Calculated properties

A (1 1 0)-oriented surface of NbRu₅Al₄ (P4/mmm, no. 123) (slab thickness = 8.6 Å) was studied in r²SCAN+D3(BJ)-ATM, where its electronic DOS in a window of about ±0.2 eV centered on the Fermi energy equals 0.739 states/eV per atom.

MgGa2SiN4 (I-42m) was studied in r2SCAN meta-GGA, where its lattice parameter along the a axis equals 4.538 angstrom, its c lattice constant equals 8.505 angstrom, its D_calc equals 4.700 g/cm3, its average distance from each atom to its closest neighbor equals 1.841 angstrom and its shortest nearest-neighbor distance equals 1.752 angstrom.